DFT results

## Li₄Mg₄As₃P (P-43m)
PBEsol+D3(BJ) results
remark: doubtful: it includes the strain energy of another functional's geometry
enthalpy of mixing ΔH_mix from the F-43m end members LiMgP and LiMgAs: 2.299 meV/atom

## Li₂Mg₂AsP (P-4m2)
MS2 results
remark: doubtful: it includes the strain energy of another functional's geometry
enthalpy of mixing ΔH_mix from the F-43m end members LiMgP and LiMgAs: 3.881 meV/atom